formula & space group & theory & electric field gradient (EFG) Vzz at tantalum nuclei [×10²¹ V/m²] & EFG asymmetry parameter η at the Ta site & modulus of the tantalum nuclear quadrupole coupling e²Qq/h [MHz] & highest zero-field quadrupole resonance frequency of the Ta nuclei [MHz] & electric field gradient (EFG) Vzz at niobium nuclei [×10²¹ V/m²] & EFG asymmetry parameter η at the Nb site \\
\hline
monoclinic C6 Nb1 Sc3 Ta2 & C2/m & DFT-r2SCAN & -7.68 & 0.02 & 589 & 126 & -3.00 & 0.04 \\